Computed values

| Compound | Space group | experiment | Theory | Result |
|---|---|---|---|---|
| ThOF2 | P63/mmc | ThOF2 (phase not stated): density 9.1 g/cm³ | r²SCAN | mass density 9.13 g/cm3; energy relative to the most stable decomposition products -2 meV per atom; E_coh 6.96 eV atom⁻¹ |
| B2 Be1 Co2 | No. 71 | - | PBE | mass density 6.50 g/cm3; energy relative to the most stable decomposition products -45 meV per atom; E_coh 5.63 eV atom⁻¹; electronic density of states at the Fermi level N(EF) 0.35 per eV per atom |